Calculated properties

## methylated amorphous SiO2 (a model of SiOCH), with 2.8 Si-CH3 and 1.4 OH per nm², reaction C10H23Si* + H2 → C10H24Si + H* at a full inhibitor layer of (dimethylamino)dimethyl(octyl)silane (bound by SiMe2(nOct)(NMe2) + H* → SiC10H23* + C2H7N; 0.7 per nm²), 1.45 nm² cell, gas at 10 Pa
transition-state theory on r²SCAN+rVV10 results
remark: this method missed its lab check on layers' densities and losses; crowded by its periodic images; one patch of a glass that a learned potential made; the slab may have a lower form
log10 of the net rate per site in s⁻¹, ignoring competing reactions (150 °C): -27.9
log10 of the net rate per site in s⁻¹, ignoring competing reactions (250 °C): -22.0
log10 of the net rate per site in s⁻¹, ignoring competing reactions (350 °C): -17.9
log10 of the net rate per site in s⁻¹, ignoring competing reactions (450 °C): -15.0

## bare TiN(100), reaction [C6H13S]* + Mo(CO)6 → [C6H13S]Mo(CO)5* + CO at a full inhibitor layer of hexanethiol (bound by HexSH → C6H13S* + ½ H2; 5.6 per nm²), less one molecule per cell,, 1.78 nm² cell, gas at 10 Pa
transition-state theory on r²SCAN+rVV10 results
remark: not checked against measurements; a higher saddle may lie on the way; from a constrained structure, not a true saddle; other bonds change too; with estimated vibrations
log10 of the net rate per site in s⁻¹, ignoring competing reactions (150 °C): -29.3
log10 of the net rate per site in s⁻¹, ignoring competing reactions (250 °C): -24.1
log10 of the net rate per site in s⁻¹, ignoring competing reactions (350 °C): -20.5

## non-crystalline HfO2 with 6.7 surface OH groups per square nanometer, reaction O-H* + Hf(NO3)4 → O-Hf(NO3)3* + HNO3 at a full inhibitor layer of (dimethylamino)trimethylsilane (bound by SiMe3(NMe2) + H* → SiC3H9* + C2H7N; 2.5 per nm²), less one molecule per cell,, supercell area 1.19 nm², p_gas = 10 Pa
transition-state theory on rev-vdW-DF2//r²SCAN+rVV10 results
remark: not checked against measurements; from a constrained structure, not a true saddle; one patch of a glass that a learned potential made; the true top may be higher; with estimated vibrations
log10 of the net rate per site in s⁻¹, ignoring competing reactions (150 °C): -1.8
log10 of the net rate per site in s⁻¹, ignoring competing reactions (250 °C): -1.0
log10 of the net rate per site in s⁻¹, ignoring competing reactions (350 °C): -1.4

## clean Cu(111), reaction Si(NCO)4 → Si(NCO)3* + NCO* at a full inhibitor layer of aniline (bound by aniline → C6H6N* + ½ H2; 5.4 per nm²), supercell area 1.48 nm², p_gas = 10 Pa
transition-state theory on rev-vdW-DF2//r²SCAN+rVV10 results
remark: not checked against measurements; a surface atom is drawn up, over an unknown barrier; from a constrained structure, not a true saddle; its electronic state is in doubt; the final products' energy is unknown; with estimated vibrations
log10 of the net rate per site in s⁻¹, ignoring competing reactions (150 °C): -36.7
log10 of the net rate per site in s⁻¹, ignoring competing reactions (250 °C): -30.1
log10 of the net rate per site in s⁻¹, ignoring competing reactions (350 °C): -25.5

## clean Ru(0001), reaction [C3H4F3S]* + HfCl4 → Cl* + [C3H4F3S]HfCl3 at a full inhibitor layer of CF3C2H4SH (bound by CF3C2H4SH → C3H4SF3* + ½ H2; 5.7 per nm²), less one molecule per cell,, supercell area 1.57 nm², p_gas = 10 Pa
transition-state theory on rev-vdW-DF2//r²SCAN+rVV10 results
remark: not checked against measurements; from a constrained structure, not a true saddle; the products lie above the transition state; the reference layer relaxed to a lower form; the separated products may be too high; the top may be a constrained point on the way into the layer; with estimated vibrations
log10 of the net rate per site in s⁻¹, ignoring competing reactions (150 °C): -7.6
log10 of the net rate per site in s⁻¹, ignoring competing reactions (250 °C): -6.2
log10 of the net rate per site in s⁻¹, ignoring competing reactions (350 °C): -5.2

## clean W(110), reaction Ta(NtBu)(NMe2)3 → C10H26N4Ta* + H* (by C-H scission; Ta(NtBu)(NMe2)3 = (tert-butylimido)tris(dimethylamido)tantalum) at a full inhibitor layer of aniline (bound by aniline → C6H6N* + ½ H2; 2.7 per nm²), less one molecule per cell,, supercell area 1.48 nm², p_gas = 10 Pa
transition-state theory on rev-vdW-DF2//r²SCAN+rVV10 results
remark: not checked against measurements; assumes that the H is carried off; its electronic state is in doubt; with estimated vibrations
log10 of the net rate per site in s⁻¹, ignoring competing reactions (150 °C): -1.2
log10 of the net rate per site in s⁻¹, ignoring competing reactions (250 °C): -2.3
log10 of the net rate per site in s⁻¹, ignoring competing reactions (350 °C): -3.0

## Mo(110), with half a layer of O in threefold hollows (2×1), reaction Hf(NMe2)4 → HfC6H18N3* + C2H6N* (Hf(NMe2)4 = tetrakis(dimethylamido)hafnium) at a full inhibitor layer of aniline (bound by aniline → C6H6N* + ½ H2; 3.9 per nm²), less one molecule per cell,, 1.82 nm² cell, gas at 10 Pa
transition-state theory on r²SCAN+rVV10 results
remark: not checked against measurements; from a constrained structure, not a true saddle; the inhibitors move aside, over an unknown barrier; the product can fall back, so it assumes a further step that takes 1 s; the top may be a constrained point on the way into the layer; with estimated vibrations
log10 of the net rate per site in s⁻¹, ignoring competing reactions (150 °C): -19.3
log10 of the net rate per site in s⁻¹, ignoring competing reactions (250 °C): -19.6
log10 of the net rate per site in s⁻¹, ignoring competing reactions (350 °C): -19.7

## non-crystalline Al2O3 with 7.2 surface OH groups per square nanometer, reaction O-H* + Ru(EtCp)(NC4H4) → O-Ru(NC4H4)* + EtCpH (Ru(EtCp)(NC4H4) = (ethylcyclopentadienyl)(pyrrolyl)ruthenium), supercell area 1.11 nm², p_gas = 10 Pa
transition-state theory on ωB97M-V//r²SCAN+rVV10 results
remark: r2SCAN+rVV10 missed its lab check on sticking probabilities; a lower path may exist; an upper limit; one patch of a glass that a learned potential made; the slab has a lower form
log10 of the net rate per site in s⁻¹, ignoring competing reactions (150 °C): -22.3
log10 of the net rate per site in s⁻¹, ignoring competing reactions (250 °C): -15.1
log10 of the net rate per site in s⁻¹, ignoring competing reactions (450 °C): -8.9